Calculated properties

## gallium silicide GaSi₂ [P3̄m1]
DFT (r2SCAN) results
calculated E_gap: 0.00 eV

## Fe₂TiO₅ (ferric titanate) [Cc]
hybrid DFT (HSE06) results
calculated E_gap: 3.39 eV
lab value: Fe2TiO5 (Cmcm): band gap 2.2 eV (n-type)

## Pb₃Se₂Cl₂ [C2/m]
r2SCAN+rVV10 results
calculated E_gap: 1.52 eV

## lithium manganese oxide Li₅Mn₇O₁₆ [R3]
r2SCAN+U results
calculated E_gap: 1.55 eV